First-principles data

1. Si2GeO6 (C222), -3% biaxial strain in the (100) plane: PBE0@PBE computed smallest valence-to-conduction band gap at the same k-point 7.370 eV
2. C<sub>4</sub>GeSi<sub>5</sub> (#119), uniaxial ε_[001] = +1.5%, ε<sub>⊥</sub> = 0: r2SCAN N(E) within ~0.2 eV of E<sub>F</sub> 0.144 states/eV per atom, strain energy per atom 2.779 meV/atom, uniaxial normal stress (compression negative) 5.108 GPa
3. vanadium(III) oxychloride (#59), (001) plane strained biaxially by -2.4%: HSE06 net spin moment 0.7 μ_B/atom
4. CGe<sub>5</sub>Si<sub>2</sub> (#156): LDA volume per atom 19 Å³/atom